DFT results

Crystal & System & Method & Remark & Result \\
\hline
a single Co adatom on Al(111) with Pd in a quarter of its top layer & - & r²SCAN+rVV10 & the adatom is metastable, as it's lower once it enters or rearranges the surface; functionals disagree on its spin; the added element's arrangement is assumed & nearest Al neighbor distance at the minimum-energy binding site 2.26 Å; Δz from the clean surface's topmost atom, at the most stable binding site 1.56 Å; abs(μ_spin) on the adatom (Hirshfeld, lowest site) 1.08 μ_B \\
GaSb & Ga_Sb, net spin moment: 1 μB for charge -1, 0 μB for charge -2 & DFT-HSE06 & depends on the cell's size & (2-/-) double acceptor level above the valence band 0.24 eV; (2-/-) double acceptor level below the conduction band 0.53 eV \\